Crystal & Symmetry & Method & Electron-phonon coupling strength \\
\hline
LuRu$_2$Ge$_2$ & I4/mmm, tetragonal & linear response in PBEsol & 0.34 \\
YRh$_3$H & Pm-3m, cubic & linear response in r2SCAN & 0.53 \\
SrGaSi & P63/mmc & linear response in PBEsol & 1.52 \\
CaLa$_3$P$_2$Te$_2$ & R-3m, rhombohedral & linear response in PBEsol & 0.14 \\
CaHf$_2$TaHg$_2$ & P4/mmm, tetragonal & linear response in PBEsol & 0.68 \\
Ra$_4$Hg & I4/m, tetragonal & linear response in PBEsol & 0.56 \\
LaIrAsO & P4/nmm, tetragonal & linear response in PBEsol & 0.46 \\
ZrTiAs & I4/mmm, tetragonal & linear response in PBEsol & 0.22 \\
L12 TiIr3 & Pm-3m & linear response in PBEsol & 0.40 \\
YMgTl$_2$ & Fm-3m, cubic & linear response in PBEsol & 0.89 \\
HfTiMo & Imma & linear response in PBEsol & 0.72 \\
molybdenum triboride & R-3m, rhombohedral & linear response in r2SCAN & 0.24 \\